Computed values

AlBP2 [P3m1, No. 156] by r²SCAN → ΔEf -0.29 eV/atom
ZnAl [R-3m, No. 166] by GGA-PBE → ΔEf 0.02 eV/atom
Ruddlesden-Popper Ba2ZrS4 by PET-OMat-S (machine-learned potential) → ΔEf -1.91 eV/atom
ordered Ta0.5Nb0.5N [Imm2, No. 44] by GGA-PBE → ΔEf -1.14 eV/atom
MnHg2S3 [I-4m2] by r2SCAN+rVV10 (remark: doubtful: it includes the strain energy of another functional's geometry) → ΔEf -0.55 eV/atom
Sr2RuSnO6 [C2/m, No. 12] by LDA (remark: doubtful: it includes the strain energy of another functional's geometry) → ΔEf -2.41 eV/atom
rock-salt MgTe, initialized in the P3221 phase by AM05 → ΔEf -0.79 eV/atom; vs experiment: MgTe (wurtzite (B4), P63mc): formation enthalpy = -208 kJ/mol (298 K)
ordered Mo0.5W0.5O2 [P-6m2, No. 187] by rev-vdW-DF2 → ΔEf -2.07 eV/atom